First-principles data

- ordered Hf0.75Ti0.25Ir (space group Imm2), -1% (100) biaxial strain: r2SCAN distance from Hf to its farthest first-shell neighbor 3.489 Å, ε_⊥ (normal to the (100) plane) 0.682 %
- ordered Hf0.5Zr0.25Ti0.25O2 (space group Cmm2), -1.2% (001) biaxial strain: r2SCAN distance from Hf to its farthest first-shell neighbor 2.101 Å, ε_⊥ (normal to the (001) plane) 0.799 %